Calculated properties

1. Pd4LaBaGe2Si2 [P4/mmm]: PBEsol, harmonic lowest optical phonon at Γ (negative if imaginary) by PBEsol 70 cm⁻¹, highest phonon at Γ without the LO shift by PBEsol 365 cm⁻¹, lowest phonon among the waves that double the cell (negative if imaginary) by PBEsol 21 cm⁻¹, most imaginary phonon (negative, or 0 if there is none) by PBEsol 0 cm⁻¹, top of the phonon spectrum by PBEsol 365 cm⁻¹, mean phonon frequency by PBEsol 146 cm⁻¹
2. Cs2C14As3 [P-1]: r2SCAN+rVV10 (remark: the magnetic order is undecided) net moment 0.02 μB/atom
3. trinickel diarsenide [Pnma]: PBEsol net moment 0.00 μB/atom
4. GeO2 [I4/m]: r²SCAN bulk modulus 206 GPa; vs lab value: GeO2 (rutile structure, P42/mnm): bulk modulus 257.6 GPa (298 K, adiabatic)
5. Si4ON4H2 [Cmc2_1]: HSE06 calculated least direct gap 6.39 eV
6. FeTa2N3 [P63/mmc], (0001) surface: r²SCAN surface energy 1.97 J/m2
7. silver bismuth tetraiodide [P4_122], interstitial hydrogen (H_i): r2SCAN+rVV10, against HSE06's band edges defect's donor level, below the conduction-band bottom 1.39 eV, defect's acceptor level, above the valence-band top 1.51 eV, defect's deepest level, from the nearer band edge 1.39 eV
8. AgCsTe [Pmma]: r2SCAN+rVV10 density 5.14 g/cm³, energy above competing phases 42 meV/atom, cohesive energy 2.87 eV/atom
9. Sn3Pt4Pr6 [I4/mcm]: r²SCAN (remark: 4f moments left out) net moment 0.00 μB/atom
10. half-Heusler SnPtTi: r²SCAN density 10.14 g/cm³, energy above competing phases -259 meV/atom, cohesive energy 5.48 eV/atom
11. Cd4Te2SeS [Pc]: r2SCAN+rVV10 density 5.57 g/cm³, energy above competing phases 12 meV/atom, cohesive energy 2.64 eV/atom
12. Sr5Ba4B6N12 [P-43m]: r²SCAN net moment 0.00 μB/atom